DFT results

TM predicts that Ag substituting for Ni (site 2 of 4) in Mn2Fe5Ni7 (P4/mmm) (7.14% Ag) has a mean density of states in a window of roughly ±0.4 eV centred on E_F of 0.899 states/eV per atom, a spin polarization around the Fermi energy of 0.10 %, a total spin moment per cell of 40.62 μB and a maximum atom-resolved spin moment of 2.685 μB. DFT (r2SCAN) gives a neutral cobalt monovacancy in tetragonal Sr2CoOsO6 (#87) (40-atom cell) a mean density of states in a window of roughly ±0.4 eV centred on E_F of 0.436 states/eV per atom and a maximum atom-resolved spin moment of 2.884 μB. DFT (r2SCAN) gives neutral hafnium on the indium site in cubic HfFeRhIn (#216) (32-atom cell) a mean density of states in a window of roughly ±0.4 eV centred on E_F of 0.491 states/eV per atom. DFT (r2SCAN) predicts that substitutional arsenic on the tellurium site in kotulskite (PdTe) (#194) (1 in 24) (remark: doubtful) has a mean density of states in a window of roughly ±0.4 eV centred on E_F of 0.415 states/eV per atom.